First-principles data

Compound, Space group, Case, Method, Remark, Result
Co8Al, I4/mmm, -, PBEsol+DMFT, -, calculated bandgap 0.00 eV
Cr3NbHf2N6, P3m1, 10 GPa, PBEsol, -, a-axis lattice constant 3.045 Å; lattice constant c 14.16 Å; theoretical density 10.08 g/cm3; average nearest-neighbor distance 2.091 Å; shortest Nb nearest-neighbour distance 2.178 Å; distance from Nb to its farthest first-shell neighbor 2.183 Å
RbMg4Bi3, P4/mmm, -, PBEsol, -, average electron effective mass 0.36 mₑ
Pb5HgS3Te3, P3m1, -, SevenNet-l3i5 (machine-learned potential), without LO-TO splitting, highest Γ-point phonon frequency 209 cm⁻¹
Ag3AsS4, Pmn21, at 1 GPa, r²SCAN, -, hole effective mass mh* harmonically averaged over directions 1.441 mₑ
Hf2TaPdSi4, Pmm2, -, MACE-MPA-0 (machine-learned potential), without LO-TO splitting, highest Γ-point phonon frequency 377 cm⁻¹
CoAu2SnIn, P3m1, NSP calculation, TM, -, average volume per atom 18.7 Å^3/atom
Sr2LaTaO6, R-3, in the unit cell of Ba2LaTaO6, PBEsol, -, elastic constant C33 168.2 GPa; elastic constant C44 46.91 GPa; νH 0.279; vL (polycrystal) 5.215 km/s; vt (polycrystal) 2.889 km/s; θD from the mean sound velocity 381.3 K
Fe6NiPtN2, P4/mmm, ordered P4/mmm structure with 33% unlike-atom pairs, BEEF-vdW, -, total magnetic moment per atom 1.63 Bohr magnetons per atom
Zr2TiSnS8, P-3m1, -, rev-vdW-DF2, -, ΔEf -1.33 eV atom⁻¹
Ca3Mn2N4, C2/m, spins ferromagnetic, vdW-DF-cx, -, DOS within ~0.4 eV of EF 0.527 states/eV per atom; spin polarisation of the electronic states near the Fermi level 1.09 %; highest spin moment of any atom 0.458 μ_B
Nb2Sn3S10, C2/m, -, PBE0, "doubtful: the cells may differ in a second way, such as a distortion that only some of them made, so their differences needn't come from the stated change", calculated bandgap 1.03 eV
Ir2AgCu3Al2, R3m, (0001) plane strained biaxially by +2%, r²SCAN, -, average volume per atom 13.7 Å^3/atom
KInP2S7, C2, -, evGW@r2SCAN, -, calculated bandgap 4.13 eV
Cs6OSe2, P-3m1, 0.5 GPa, r²SCAN, -, average volume per atom 37.8 Å^3/atom
LaCoIr, Imma, 10 GPa, r²SCAN, -, lowest zone-center optical phonon frequency (negative if imaginary) 71.84 cm⁻¹